DFT results

Within HSE06-D3(BJ)//r2SCAN+rVV10, the etch step (*Si)2(*SiH)Si(NH2) + H2O(g) → (*Si)2(*SiH)Si(OH) + NH3(g) (H2O replacing NH2) on (100)-oriented silicon (2×1 surface, 1 NH2 + 1 H on each dimer, all NH2 on one side of the dimer row) (1.18 nm² cell) (remark: not checked against measurements) is found to have an E_ads = E(surface + reactant) − E(surface) − E(reactant) of -0.52 eV, a reaction energy from separated reactants to separated products of -0.37 eV, an adsorbed product complex energy with respect to the isolated reactants of -0.55 eV and a desorption energy of the gas-phase product of 0.18 eV.